Simulation summary

HSE06 predicts that a Nb_Dy center in C-type Dy₂O₃ (8a site, CN = 6 (O), d_avg = 2.28 Å) has a minimum Nb–O interatomic distance in charge state +2 of 2.01 Å, an off-center displacement of Nb (charge state +2) of 0.00 Å, a minimum Nb–O interatomic distance in charge state +1 of 2.08 Å, an off-center displacement of Nb (charge state +1) of 0.00 Å, a minimum Nb–O interatomic distance in charge state 0 of 2.16 Å and an off-center displacement of Nb (charge state 0) of 0.00 Å.